Calculated properties

substitutional Ir at the Rh site 0.2 Å below the Al/Rh-terminated RhAl(110) surface was studied in rev-vdW-DF2 (remark: this method missed its lab check on pure metals; reference state: run without spin, though it may be magnetic), where its ΔE_seg (this site minus the equivalent site at 4.3 Å depth) equals 0.00 eV.
Interstitial H at the I2 stacking fault on (0001) in Hf [P63/mmc] was studied in r²SCAN (remark: not checked against measurements), where its minimum segregation energy over the fault sites (E_seg < 0 when bound) equals -0.344 eV.
As replacing Ti at the peak of the γ-surface path for a 1/3[-12-10] displacement on (10-10) in titanium (Ti) [P63/mmc] was studied in RPBE on r2SCAN geometries (remark: not checked against measurements), where its segregation energy at the site closest to the fault plane (negative = bound) equals 0.346 eV and its ΔE_seg (most favorable site near the fault, negative = segregation favored) equals -0.364 eV.
Within RPBE on r2SCAN geometries, W replacing Pt at the peak of the γ-surface path for a 1/6[11-2] displacement on (111) in platinum (Pt) [Fm-3m] (remark: not checked against measurements; the reference site may not be converged) is found to have a segregation energy at the site closest to the fault plane (negative = bound) of -0.027 eV and a ΔE_seg (most favorable site near the fault, negative = segregation favored) of -0.040 eV.
Interstitial O at the coherent twin boundary on (111) in Ge [Fd-3m] (charge 0) was studied in r2SCAN (VASP) (remark: not checked against measurements), where its minimum segregation energy over the fault sites (E_seg < 0 when bound) equals -0.094 eV.
Within BEEF-vdW on rescaled rev-vdW-DF2 geometries, TiN(100) with Nb in place of one Ti atom 2.2 Å below the surface (remark: the same calculation in rev-vdW-DF2 missed its lab check on pure metals; run without spin, though it may be magnetic; reference state: run without spin, though it may be magnetic) is found to have a ΔE_seg (this site minus the equivalent site at 4.2 Å depth) of -0.02 eV.
Zn on Au's site at the coherent twin boundary on (111) in Au [Fm-3m] was studied in RPBE on rescaled r2SCAN geometries (VASP) (remark: not checked against measurements), where its segregation energy at the site closest to the fault plane (negative = bound) equals -0.011 eV.
substitutional S at a top-layer Al site of the Al-terminated NiAl(100) surface was studied in r2SCAN+rVV10 on rescaled rev-vdW-DF2 geometries (remark: the same calculation in rev-vdW-DF2 missed its lab check on pure metals; metastable, as the impurity lies over 1 eV lower away from the site), where its ΔE_seg (this site minus the equivalent site at 5.7 Å depth) equals -2.62 eV.